DD-r2SCANH predicts that CsKMnF2Cl4 (#119) has a largest spin moment on one atom of 3.307 μB. PET-OMAD-S (machine-learned potential) predicts that Ti2Rh (I4/mmm) has a shear modulus (Hill average) of 71.07 GPa, a Young's modulus (Hill average) of 185.1 GPa, an elastic constant C11 of 231.7 GPa, an elastic constant C12 of 133.0 GPa, an elastic constant C13 of 113.7 GPa and an elastic constant C33 of 222.0 GPa.